Simulation summary

* a-InGaZnO$_{4}$ (cooling rate 270 K/ps), Zn atom (bonded to 5 O; 3.86 Å from the defect) at an O vacancy (charge +2; the missing O was bonded to 2 In and 1 Zn; nearest metals Zn at 2.0 Å, In at 2.0 Å, In at 2.6 Å, Ga at 3.1 Å and Ga at 3.2 Å): DFT-r2SCAN (remark: not checked against measurements; a learned potential made the glass; without the cell's charged background, about 0.2 eV higher per unit of positive charge; with the core hole its sign may differ) Zn 1s XPS binding energy shift (initial-state approximation) referenced to the mean of all Zn sites in the defect-free film -0.22 eV, defect-induced initial-state shift in the Zn 1s binding energy of the same atom -0.03 eV
* one S atom filling a single Ni vacancy 0.2 Å beneath the Al/Ni-terminated (110) facet of NiAl, S moves off-site on relaxation: rev-vdW-DF2 Δz of S from the topmost clean-surface atoms (positive outward) 1.25 Å, off-site relaxation distance of sulfur 1.93 Å, nearest-neighbor S–Ni distance 2.25 Å, nearest-neighbor S–Al distance 2.38 Å, q$_{Bader}$(S) -1.20 e, maximum displacement of the host atoms 0.17 Å
* OH-terminated α-quartz SiO$_{2}$(0001) (geminal silanols, 9.7 OH/nm²), etch step (*O)SiCl3 + HF(g) → *OH + SiCl3F(g) (HF breaking the last Si-O back bond; once the site has reacted with 1 HCl), simulation box with 1.44 nm² in-plane area: r2SCAN+rVV10 (remark: not checked against measurements) initial-state adsorption energy E$_{ad}$ (negative for binding) -0.48 eV, ΔE$_{rxn}$ with reactants and products at infinite separation -0.44 eV, energy change on forming the adsorbed products from the separated reactants -0.94 eV, E$_{des}$ of the gaseous product 0.50 eV
* β-Si3N4 [P63/m], Sn on Si's site, neutral, 1e20 defects/cm³: PBEsol (partly with r2SCAN force constants) + T-matrix and Boltzmann transport (remark: the same calculation in r2SCAN missed its lab check; this method makes the pure crystal's conductivity far too high) average defect scattering rate of 2 THz phonons from the force-constant difference alone 0.59 ns⁻¹, average defect scattering rate of 3 THz phonons from the force-constant difference alone 6.3 ns⁻¹, average defect scattering rate of 4 THz phonons from the force-constant difference alone 11 ns⁻¹, average defect scattering rate of 6 THz phonons from the force-constant difference alone 110 ns⁻¹, average defect scattering rate of 8 THz phonons from the force-constant difference alone 120 ns⁻¹, average defect scattering rate of 12 THz phonons from the force-constant difference alone 80 ns⁻¹
* electron-attachment-induced cleavage of vapor-phase Hf(O)H into neutral HfH and the atomic oxygen anion: r2SCAN-D4//ωB97X-D3(BJ) (remark: not checked against measurements) thermodynamic threshold (T = 0 K) 6.60 eV
* Pca2₁ ZrO$_{2}$ with 12.5% La on cation sites, compensated by vacancies on 3.12% of O sites, (001) film, ε$_{xx}$ = ε$_{yy}$ = +2%, single SQS cell (Zr$_{28}$La$_{4}$O$_{62}$): r2SCAN+rVV10 (remark: not checked against measurements; the polar phase is strongly distorted) mean static dielectric constant at fixed strain 35.2, out-of-plane static relative permittivity of the film, strain-clamped 44.3, mean optical dielectric constant 4.91, static relative permittivity ε$_{r}$ along the long axis a at constant strain 24.6, constant-strain static dielectric constant, b-axis component 36.7, ε$_{33}$^S (static, polar axis c) 44.3
* AlH$_{2}$F_ads on ruthenium (0001): rev-vdW-DF2 nearest-neighbour Al_ads–Ru_surf distance 2.52 Å, nearest-neighbour H_ads–Ru_surf distance 1.68 Å, Al–F bond distance in the adsorbate 1.66 Å, Al–H bond distance in the adsorbate 1.93 Å
* asymmetric 40.5° grain boundary (5 -14 3)/(-5 -13 6) (Σ23) in bcc Mo: DFT-r2SCAN largest void radius, taken to atomic centers with no atomic radius subtracted 2.12 Å
* GeMe4 adsorbed on hydroxylated α-Al2O3(0001), with 15.3 bridging OH per nm², coverage 0.73 per nm², intact: r2SCAN+rVV10 (remark: not checked against measurements) adsorbate binding energy E$_{b}$ (more negative = stronger binding) -0.45 eV
* diamond cubic elemental silicon [#227], Zr$_\text{Si}$: DFT-HSE06 (remark: not converged with the cell's size; less sure for a partly filled d or f shell) (+1/0) charge transition level above the VBM 0.12 eV, (+1/0) charge transition level below the CBM 1.02 eV
* the Σ73 (981)[-111] symmetric tilt grain boundary in bcc W: DFT-r2SCAN (remark: not checked against measurements) ideal work of separation 5.38 J m-2
* tetraboron carbide [#8], Ti$_\text{i}$, under the most favourable growth conditions for the dopant, Δμ_Ti = -3.05 eV relative to the elemental phase: r2SCAN with HSE06 band edges (remark: a lower state may be missing; not checked against measurements) formation energy (charge +2, Fermi level at VBM) 4.43 eV, formation energy (charge +1, Fermi level at VBM) 5.86 eV, formation energy (charge 0, Fermi level at VBM) 7.95 eV, formation energy (charge -1, Fermi level at VBM) 10.53 eV, formation energy (charge -2, Fermi level at VBM) 13.96 eV, formation energy (charge -3, Fermi level at VBM) 17.96 eV
* amorphous In-Ga-Zn-O (In:Ga:Zn = 5:1:6), O atom (bonded to 2 In, 1 Ga and 1 Zn; to 1 In, 1 Ga and 1 Zn without the defect; 3.65 Å from the defect) at an O vacancy holding one H (charge -1; as H on metal; the missing O was bonded to 1 In, 1 Ga and 1 Zn; nearest metals Ga at 1.6 Å, In at 2.2 Å, Zn at 2.9 Å, In at 3.3 Å and In at 3.5 Å): DFT-r2SCAN (remark: not checked against measurements; a learned potential made the glass; it may ionize in a larger cell; metals trap two of the electrons, and in HSE06 such forms are almost never as stable as charge +1; without the cell's charged background, about 0.2 eV higher per unit of positive charge; with the core hole its sign may differ) O 1s XPS binding energy shift (initial-state approximation) referenced to the mean of all O sites in the defect-free film -0.09 eV, defect-induced initial-state shift in the O 1s binding energy of the same atom 0.11 eV
* monoclinic hafnium dioxide, Cr$_\text{Hf}$, charge +1, spin 1/2, about C1 symmetry, nucleus: Cr with 6 O at 1.64 to 2.22 Å, part of the defect and with the most spin: r2SCAN on HSE06 geometries site spin magnetisation (Voronoi-cell integration) 1.153 electrons
* isolated neutral Li–Na atom pair, lowest electronic state found, head-on collision, vs. center-of-mass energy: scalar-relativistic Hartree-Fock (remark: not checked against measurements) apsis of the collision at 1000 eV 0.1812 Å, apsis of the collision at 3000 eV 0.0927 Å
* Si(001)–SiO$_{2}$ interface model 3, O atom (bonded to 2 Si at 1.62 to 1.65 Å with an angle of 132°; 3.1 Å from the defect's centre; 1.5 Å into the amorphous SiO2 from the interface) at a Si dangling bond (backed by three Si, a centre of the Pb family) (charge 0; spin moment 1 μB; 0.9 Å into the Si from the interface) in a stack: DFT-HSE06 (remark: one small model of the interface) ground-state intrinsic atomic orbital charge q$_{IAO}$ of O -0.91 e